compound & symmetry & case & functional & Fermi velocity averaged over the Fermi surface [×10⁵ m/s] \\
\hline
orthorhombic Ca2AgSi3 & Fmmm & crystal structure from r²SCAN, cell edges a, b, c in order of increasing length & r²SCAN + spin-orbit coupling & 5.07 \\
Hf5Rh2In4 & Pbam & r2SCAN structure, axes c < a < b & DFT-HSE06 & 6.44 \\
HfSb & Cmcm & r2SCAN structure, axes a < b < c & r²SCAN + spin-orbit coupling & 2.71 \\
ZrSb & P213 & r2SCAN structure & LAK & 5.83 \\
tetragonal LuCuSb2 & P4/nmm & r2SCAN-optimized geometry & DFT-PBEsol & 10.1 \\
tetragonal CoPdP & P4/nmm & r2SCAN-optimized geometry & LAK & 4.23 \\
tetragonal Cs5Hg19 & I4/m & r2SCAN-optimized geometry & LAK & 4.60 \\
monoclinic Ca6Cu2Sn7 & C2/m & structure optimized with r2SCAN, axes chosen so that a > c > b & DFT-PBEsol & 6.88 \\
L12 TaRh3 & - & r2SCAN-optimized geometry & LAK & 6.51 \\
NiAs-type nickel bismuthide & - & r2SCAN-optimized geometry & LAK & 7.55 \\
orthorhombic LaMgRh & Pnma & DFT-r2SCAN optimised structure, b_0 < a_0 < c_0 & r²SCAN + spin-orbit coupling & 3.43 \\
rhombohedral Ni3AuSi6 & R-3m & r2SCAN-optimized geometry & DFT-PBEsol & 9.28 \\
CsCl-type ZrOs & - & r2SCAN-optimized geometry & LAK & 9.27 \\
LaPd2Ga & Pnma & r2SCAN structure, axes c < b < a & r²SCAN + spin-orbit coupling & 3.66 \\
ScRu6P4 & P-6m2 & r2SCAN structure & DFT-PBEsol & 3.63 \\
Nb2B3 & Cmcm & r2SCAN structure, axes c < a < b & DFT-r2SCAN & 7.06 \\